Calculated properties

Crystal; Space group; Case; Theory; Result
cadmium orthogermanate; C2/m; -; DFT (PBEsol); lowest optical phonon frequency at Γ (imaginary shown as negative) 69.92 cm-1
Hf2TiRuN4; P2/m; -; DFT (PBEsol); lowest optical phonon frequency at Γ (imaginary shown as negative) -56.02 cm-1
YZr3; Pmm2; -; DFT (PBEsol); "lowest optical phonon frequency at Γ (imaginary shown as negative) 74.83 cm-1; electron-phonon coupling parameter 0.413; average distance an electron travels between collisions at room temperature 4.628 nm"
orthorhombic perovskite yttrium indium oxide; -; -1.6% isotropic strain within the (010) plane; r2SCAN+D3(BJ); "lowest optical phonon frequency at Γ (imaginary shown as negative) 67.43 cm-1; average ε_∞ 4.184; static refractive index n(0) averaged over directions 2.045"
AlSiCN; P3m1; -; DFT (PBEsol); "lowest optical phonon frequency at Γ (imaginary shown as negative) 242.2 cm-1; lattice thermal conductivity at room temperature, averaged over x, y and z 292.0 W/m-K; in-plane (⊥ c) lattice thermal conductivity at room temperature 326.5 W/m-K; c-axis component of the lattice thermal conductivity tensor at room temperature 223.2 W/m-K; orientation-averaged phonon thermal conductivity at room temperature for isotopically pure material 301.0 W/m-K"
C11b Cr2Al; I4/mmm; +1.6% biaxial strain in the (110) plane; HSE06 hybrid DFT; lowest optical phonon frequency at Γ (imaginary shown as negative) 233.9 cm-1
SnGeSi; C2/m; -0.8% biaxial strain in the (100) plane; GFN1-xTB (tight binding); lowest optical phonon frequency at Γ (imaginary shown as negative) 47.52 cm-1
ScInCaSe3; Cmcm; -; DFT (PBEsol); lowest optical phonon frequency at Γ (imaginary shown as negative) 18.37 cm-1
Zn7S6Se; R3m; -; DFT (PBEsol); "lowest optical phonon frequency at Γ (imaginary shown as negative) 34.71 cm-1; average ε_∞ 6.283; lattice thermal conductivity at room temperature, averaged over x, y and z 19.96 W/m-K; in-plane (⊥ c) lattice thermal conductivity at room temperature 20.98 W/m-K; orientation-averaged phonon thermal conductivity at room temperature for isotopically pure material 21.23 W/m-K; static refractive index n(0) averaged over directions 2.507"
Heusler GdPd2In; -; -; BEEF-vdW; lowest optical phonon frequency at Γ (imaginary shown as negative) 70.65 cm-1
stannite CZTS; -; uniaxial strain ∥ [100]: +1.5%; DFT (PBEsol); lowest optical phonon frequency at Γ (imaginary shown as negative) 72.06 cm-1
Au2InSnSb2; R3m; -; DFT (PBEsol); lowest optical phonon frequency at Γ (imaginary shown as negative) 35.55 cm-1
LaInF6; Fm-3m; under biaxial strain of +2% in the (001) plane, other dimensions fixed; r2SCAN meta-GGA; "lowest optical phonon frequency at Γ (imaginary shown as negative) 56.57 cm-1; average ε_∞ 1.949; static refractive index n(0) averaged over directions 1.396; extraordinary minus ordinary refractive index 0.000"
Sr2CaPbTe4; P2/m; uniaxial strain ∥ [001]: +1%; BEEF-vdW; lowest optical phonon frequency at Γ (imaginary shown as negative) 36.76 cm-1
SrMgZnAl2; Imm2; -; SevenNet-l3i5 (machine-learned potential); lowest optical phonon frequency at Γ (imaginary shown as negative) 80.31 cm-1
spinel nickel germanate; -; under an applied pressure of 4 GPa; r2SCAN meta-GGA; lowest optical phonon frequency at Γ (imaginary shown as negative) 170.8 cm-1
Nb8Cr; I4/mmm; -; SevenNet-0 (machine-learned potential); lowest optical phonon frequency at Γ (imaginary shown as negative) 40.06 cm-1
LaRh2Si2N; I4/mmm; -; PET-OMAD-S (machine-learned potential); lowest optical phonon frequency at Γ (imaginary shown as negative) 87.34 cm-1
spinel CdGa2O4; Fd-3m; -; DFT (PBEsol); "lowest optical phonon frequency at Γ (imaginary shown as negative) 129.1 cm-1; average ε_∞ 4.620; static refractive index n(0) averaged over directions 2.149; extraordinary minus ordinary refractive index 0.000"
Fr2CdH4; I4/mmm; -; HISS; lowest optical phonon frequency at Γ (imaginary shown as negative) -200.6 cm-1
HfVS4; P2/m; -; r2SCAN+D3(BJ); lowest optical phonon frequency at Γ (imaginary shown as negative) 74.54 cm-1
ordered Al0.5In0.5P0.25As0.25Sb0.5; Cm; uniaxial strain ∥ [100]: -1%; r2SCAN meta-GGA; lowest optical phonon frequency at Γ (imaginary shown as negative) 38.59 cm-1
Ca2PtAuP2; P-6m2; +4.5% biaxial strain in the (001) plane; HSE06 hybrid DFT; lowest optical phonon frequency at Γ (imaginary shown as negative) 40.83 cm-1
GaB4P5; R3m; -; r2SCAN meta-GGA; lowest optical phonon frequency at Γ (imaginary shown as negative) 93.60 cm-1
K5AgO2Po; P4/mmm; -; r2SCAN meta-GGA; "lowest optical phonon frequency at Γ (imaginary shown as negative) 59.09 cm-1; average ε_∞ 3.376; static refractive index n(0) averaged over directions 1.837"
MoIrNiZn; I-4m2; -; SevenNet-l3i5 (machine-learned potential); lowest optical phonon frequency at Γ (imaginary shown as negative) 105.4 cm-1
Au2HgSiTe4; I-42m; -; DFT (PBEsol); lowest optical phonon frequency at Γ (imaginary shown as negative) 15.79 cm-1
NbPt2; Immm; [100], [001] shear strain component = +4.5%; BEEF-vdW; lowest optical phonon frequency at Γ (imaginary shown as negative) 99.05 cm-1
Mn4TlAl; Cmmm; -; HSE06 hybrid DFT; lowest optical phonon frequency at Γ (imaginary shown as negative) -75.11 cm-1
tantalum carbide; P-62m; -; HSE06 hybrid DFT; lowest optical phonon frequency at Γ (imaginary shown as negative) 100.3 cm-1
PdPt2Sb2; R-3m; uniaxial strain ∥ [1-100]: +1%; r2SCAN meta-GGA; lowest optical phonon frequency at Γ (imaginary shown as negative) 65.37 cm-1
Ti3S3Se2Te; R3; under an applied pressure of 1.5 GPa; rVV10; lowest optical phonon frequency at Γ (imaginary shown as negative) 98.78 cm-1